Calculated properties

Within r2SCAN meta-GGA, a (010)-oriented film of Ca1 Ga2 Pt1 (approximately 10 Å thick, with Sr on the outermost Ca sites) is found to have a density of states within about 0.2 eV of the Fermi level of 0.426 states/eV per atom.